First-principles data

r2SCAN meta-GGA predicts that monoclinic Ba2SrWO6 (barium strontium tungsten oxide) (space group No. 12) has a theoretical density of 6.73 g/cm³, an energy above the lowest-energy combination of other phases of -37 meV per atom and a cohesive energy (E_coh) of 6.08 eV per atom.
r2SCAN meta-GGA gives hexagonal Ti2GaN (titanium gallium nitride) (space group No. 194) a theoretical density of 5.77 g/cm³, an energy above the lowest-energy combination of other phases of 56 meV per atom, a cohesive energy (E_coh) of 5.52 eV per atom and a density of states at the Fermi level of 0.42 per eV per atom. In the lab, Ti2GaN (P63/mmc) shows a density of 5.75 g/cm³ (hexagonal, calculated from lattice parameters).
r2SCAN meta-GGA predicts that tetragonal Ir4Zn2GaAl intermetallic (space group No. 123) has a theoretical density of 15.29 g/cm³, an energy above the lowest-energy combination of other phases of 2 meV per atom and a cohesive energy (E_coh) of 5.28 eV per atom.
r2SCAN meta-GGA predicts that orthorhombic HfMoB2 (hafnium molybdenum boride) (space group No. 38) has a theoretical density of 10.78 g/cm³, an energy above the lowest-energy combination of other phases of 42 meV per atom, a cohesive energy (E_coh) of 6.86 eV per atom and a density of states at the Fermi level of 0.12 per eV per atom.
r2SCAN meta-GGA predicts that tetragonal Mn5Co4B2 (manganese cobalt boride) (space group No. 141) has a theoretical density of 7.68 g/cm³, an energy above the lowest-energy combination of other phases of 61 meV per atom, a cohesive energy (E_coh) of 4.55 eV per atom and a density of states at the Fermi level of 0.55 per eV per atom.
r2SCAN meta-GGA predicts that LuBO3 (space group P31) has a theoretical density of 7.51 g/cm³, an energy above the lowest-energy combination of other phases of 88 meV per atom and a cohesive energy (E_coh) of 7.05 eV per atom. Measurements on LuBO3 (phase not stated) find a density of 6.9 g/cm³.
r2SCAN meta-GGA gives orthorhombic Zn2SnGeN4 (space group No. 31) a theoretical density of 6.36 g/cm³, an energy above the lowest-energy combination of other phases of 11 meV per atom and a cohesive energy (E_coh) of 3.86 eV per atom.
r2SCAN meta-GGA predicts that cubic Ti6Ga2N (titanium gallium nitride) (space group No. 225) has a theoretical density of 5.49 g/cm³, a cohesive energy (E_coh) of 5.03 eV per atom and a density of states at the Fermi level of 0.999 per eV per atom.
r2SCAN meta-GGA gives tetragonal Na4Sr4ZrTiO10 (space group No. 75) a theoretical density of 4.29 g/cm³, an energy above the lowest-energy combination of other phases of 76 meV per atom and a cohesive energy (E_coh) of 5.28 eV per atom.
DFT (PBEsol) predicts that Ti8VReOs2B12 (space group P2/m) has a theoretical density of 7.97 g/cm³, an energy above the lowest-energy combination of other phases of 25 meV per atom and a density of states at the Fermi level of 0.20 per eV per atom.
r2SCAN meta-GGA predicts that monoclinic BiInHf2O8 (bismuth indium hafnium oxide) (space group No. 3) has a theoretical density of 8.88 g/cm³, an energy above the lowest-energy combination of other phases of 41 meV per atom and a cohesive energy (E_coh) of 5.87 eV per atom.
r2SCAN meta-GGA predicts that tetragonal CoNi2Be3 intermetallic (space group No. 123) has a theoretical density of 6.55 g/cm³, an energy above the lowest-energy combination of other phases of 10 meV per atom, a cohesive energy (E_coh) of 4.63 eV per atom and a density of states at the Fermi level of 0.28 per eV per atom.